Simulation summary

[r2SCAN ΔSCF on r2SCAN+rVV10 geometries] clean monoclinic ZrO₂(1̄11) slab, C atom (in C5H7O2; bonded to O and 2 C; one of 2 alike) of reacted acetylacetone (enol) (split into C5H7O2 (on Zr) and H (on O)), θ = 0.75 nm⁻² (remark: its lab check passed, but had no case like this; other products may be lower): C 1s XPS peak position on a binding-energy scale zeroed at the adsorbate-free surface's vacuum level and calibrated with one measured line = 292.15 eV